Calculated properties

Task: estimate the r²SCAN result for tetragonal Mg-Al compound MgAl2 (I41/amd) (at the r2SCAN equilibrium geometry).
Answer: average carrier speed at the Fermi level 12.2 ×10⁵ m/s

Q: What does LAK give for orthorhombic yttrium rhenium boride (Y3ReB7) (Cmcm) (geometry optimized at the r²SCAN level, axis convention a < c < b)?
A: The average carrier speed at the Fermi level is 2.49 ×10⁵ m/s.

Task: estimate the r2SCAN+SOC result for delta-TaN (at the r2SCAN equilibrium geometry) (remark: the lattice has imaginary phonons at 295 K in one or more functionals).
Answer: average carrier speed at the Fermi level 10.8 ×10⁵ m/s

Q: What does GGA-PBEsol give for hexagonal lutetium nickel boride (LuNi4B) (P6/mmm) (at the r2SCAN equilibrium geometry)?
A: The average carrier speed at the Fermi level is 4.19 ×10⁵ m/s.

Q: What does LAK give for monoclinic niobium arsenide (Nb7As4) (C2/m) (r2SCAN-relaxed structure, b < c < a)?
A: The average carrier speed at the Fermi level is 3.20 ×10⁵ m/s.

Q: What does GGA-PBEsol give for CsCl-type YAu (at the r2SCAN equilibrium geometry)?
A: The average carrier speed at the Fermi level is 6.96 ×10⁵ m/s.

Task: estimate the r²SCAN result for MgZn2-type BaMg2 (at the r2SCAN equilibrium geometry).
Answer: average carrier speed at the Fermi level 4.20 ×10⁵ m/s

Task: estimate the r2SCAN+SOC result for orthorhombic yttrium rhenium carbide (Y2ReC2) (Pnma) (structure optimized with r2SCAN, axes chosen so that c > a > b).
Answer: average carrier speed at the Fermi level 3.23 ×10⁵ m/s

Task: estimate the r²SCAN result for tetragonal tantalum nickel phosphide (Ta5Ni4P4) (I4/m) (at the r2SCAN equilibrium geometry).
Answer: average carrier speed at the Fermi level 3.20 ×10⁵ m/s

Task: estimate the r²SCAN result for rhombohedral lithium barium magnesium germanide (Li2BaMg2Ge2) (R-3m) (at the r2SCAN equilibrium geometry) (remark: its Fermi surface is small, so slight doping could change this greatly).
Answer: average carrier speed at the Fermi level 2.80 ×10⁵ m/s

Task: estimate the LAK result for B33 TiNi (geometry optimized at the r²SCAN level, axis convention a < c < b).
Answer: average carrier speed at the Fermi level 3.87 ×10⁵ m/s

Q: What does GGA-PBEsol give for LiRh2Si2 (P4/mbm) (r2SCAN structure)?
A: The average carrier speed at the Fermi level is 6.63 ×10⁵ m/s.